Calculated properties

Ba₂HfTe₄ (space group P2₁/m); r2SCAN+rVV10; elastic constant C44 11.5 GPa; elastic constant C55 19.1 GPa; elastic constant C66 2.8 GPa; elastic constant C15 -10.5 GPa; elastic constant C25 -0.3 GPa; elastic constant C35 7.8 GPa